Calculated properties

## Zn substituting for Mo at the (112)[1-10] symmetric tilt grain boundary in C11b MoSi2, 4.89 solute atoms per nm²
r2SCAN results
remark: the solute changed the boundary's structure
minimum Zn-Mo distance: 2.60 Å
minimum Zn-Si distance: 2.66 Å
q_Bader(Zn solute): 0.25 e
increase in normal expansion over the pure, solute-free grain boundary: 0.66 Å

## (2×2) phase of fcc-site O on Ir(111) at 1/4 ML coverage, F atom (bonded to C; one of 2 alike) of intact adsorbed CF2, surface concentration Γ = 0.98 nm⁻²
r2SCAN ΔSCF on r2SCAN+rVV10 geometries results
remark: its lab check passed, but had no case like this; at best metastable, as a reacted form is lower
F 1s core-level binding energy (CLBE, Fermi-level reference, aligned to one measured peak): 686.80 eV

## CCHCHCC adsorbed on the Mo(110) surface
rev-vdW-DF2 results
d_min(C–Mo), adsorbate C to surface Mo: 2.01 Å
longest C-C bond length in the adsorbate: 1.43 Å
length of the longest C-H bond within the adsorbed species: 1.10 Å

## amorphous InGaZnO4 of low density (5.53 g/cm³), O atom (neighbours Ga at 1.81 Å (which has 4 O), Zn at 1.92 Å (4 O), In at 2.17 Å (4 O); 3.32 Å from the defect) at an O vacancy (charge 0; the missing O was bonded to 2 In and 1 Ga; nearest metals In at 1.5 Å, Ga at 1.7 Å, In at 2.5 Å, Zn at 3.2 Å and In at 3.5 Å)
r2SCAN results
remark: not checked against measurements; a learned potential made the glass; with the core hole its sign may differ
initial-state contribution to the O 1s binding energy shift from the average over O atoms in the defect-free film: 0.04 eV
O 1s BE shift (initial state only, same atom, defective minus pristine): -0.30 eV

## gaseous RhS2, name: rhodium disulfide
ωB97M-V//ωB97X-D3(BJ) results
remark: not checked against measurements; a ground state's spin is unsure; a species has a lower, rearranged form; spin-contaminated; lacks the spin-orbit correction
IP_vert: 8.94 eV
EA_ad: 2.92 eV

## 2×1-reconstructed clean Si(001), reaction BH3(g) → BH2* + H* (dissociative adsorption) at the two atoms of one dimer (bare Si and bare Si), surface supercell of 2.36 nm²
r2SCAN+rVV10 results
B-Si bond length of the newly formed bond in the product: 1.94 Å
H-Si bond length of the newly formed bond in the product: 1.50 Å

## near-interface oxygen vacancy in a-HfO₂/a-InGa₃Zn₂O₈, 6.3 Å into the amorphous InGa3Zn2O8 from interface 1, total charge 0, reaction: the O vacancy + H2 → 2 H on its cations
r2SCAN results
remark: one path at one site in one model; an end point may not be fully relaxed; not checked against measurements
forward barrier height: 0.59 eV
energy of the transition state relative to the final state: 1.14 eV
ΔE = E_final − E_initial: -0.55 eV

## the reaction Al(C2H5)Cl2* → Al(C2H5)Cl* + Cl* on Al-terminated θ-CuAl2(001)
rev-vdW-DF2 results
remark: this method puts whole depositions too far uphill
ΔE_r (each adsorbed species calculated separately): 0.10 eV